Simulation summary

| crystal | case | theory | remark | result |
|---|---|---|---|---|
| cubic TmIn3 (100)/orthorhombic ZnO2H2 (101) interface | - | r²SCAN+rVV10 with HSE06 band edges | this method failed a lab check: a barrier's change between two metals on one substrate; 4f levels left out | electron Schottky barrier 0.56 eV; hole Schottky barrier 4.37 eV |
| Ba/ZnS (110) interface | - | r²SCAN with HSE06 band edges | this method failed a lab check: a barrier's change between two contacts on one III–V crystal; this method failed a lab check: a barrier's change between two nitrides or other such compounds on Si or Ge | electron Schottky barrier 1.10 eV; hole Schottky barrier 2.26 eV |
| film of Rh (001) on La2SiO5 (−101) | - | r²SCAN+rVV10 with HSE06 band edges | - | electron Schottky barrier 3.07 eV |
| YPd3 on diamond(110) | - | r²SCAN with HSE06 band edges | this method failed its lab check | electron Schottky barrier 4.09 eV; hole Schottky barrier 1.21 eV |
| TaNi3/AlN (10-10) interface | - | r²SCAN with HSE06 band edges | this method failed its lab check | electron Schottky barrier 2.81 eV; hole Schottky barrier 2.80 eV |
| hexagonal TiB2 (10-11)/tetragonal InGaAs2 (100) [zincblende (110)] interface | - | r²SCAN+rVV10 with HSE06 band edges | this method failed a lab check: a barrier's change between two metals on one substrate | electron Schottky barrier -0.16 eV; hole Schottky barrier 0.72 eV |
| PdSn3/AlN (000-1) interface | - | r²SCAN with HSE06 band edges | this method failed its lab check | electron Schottky barrier 2.82 eV; hole Schottky barrier 2.79 eV |
| Se in place of Si at the interface of TiSi(101) on Si(001) | 1.69×10¹⁴ per cm² | r²SCAN | a nearly equal site gives another shift; an idealized interface; this method failed its lab check | electron SBH 0.43 eV; Schottky barrier height for holes 0.35 eV |
| orthorhombic Y3Ge4 (001)/trigonal MgAl2C2 (10-11) interface | - | r²SCAN+rVV10 with HSE06 band edges | this method failed a lab check: a barrier's change between two metals on one substrate | electron Schottky barrier 1.47 eV; hole Schottky barrier 1.06 eV |
| film of Rh (001) on Sc2Si2O7 (110) | - | r²SCAN+rVV10 with HSE06 band edges | - | electron Schottky barrier 2.36 eV |
| Cr3Ge/6H-SiC (0001) interface | - | r²SCAN with HSE06 band edges | this method failed its lab check | electron Schottky barrier 0.79 eV; hole Schottky barrier 2.12 eV |
| Hf3Ge2/diamond (110) interface | - | r²SCAN with HSE06 band edges | this method failed its lab check | electron Schottky barrier 4.13 eV; hole Schottky barrier 1.16 eV |